formula; case; method; remark; size of its energy difference between the two domains [eV]
N in place of O at the 180° domain wall on (010) in polar orthorhombic (Pca21) HfO2; with the tetragonal pattern kept and the polar layers in register, at -2% biaxial strain across the polar axis, charge -1, defect at (0.25, 0.75, 0.25) of the non-polar parent's cell, 3-fold O site, one defect per 52 Å² of wall; r2SCAN+rVV10; "not checked against measurements; uncorrected for its images' field, which can attract the wall"; 0.001
(Si_Hf, V_O) defect pair at the 180° domain wall parallel to (010) in the polar orthorhombic Pca2₁ phase of HfO2; X_2^- mode keeps its sign across the DW, polar layers unshifted, q = 0, pair at (0, 0, 0) and (0.25, -0.25, 0.25) in the nonpolar reference cell, O_3c site, 1 pair/53 Å² of DW; PBEsol on r2SCAN+rVV10 geometries; "not checked against measurements; the defect partly reverses its neighbours"; 0.390
vacancy of O at the head-to-tail 90° domain wall on (011) in polar orthorhombic (Pca21) HfO2; a twin that exchanges b and c, by the operation (a,c,b), charge 0, defect at (0.25, 0.75, 0.25) of the non-polar parent's cell, O site 3-fold in one domain and 4-fold in the other, one defect per 74 Å² of wall; HSE06 on r2SCAN+rVV10 geometries; not checked against measurements; 0.256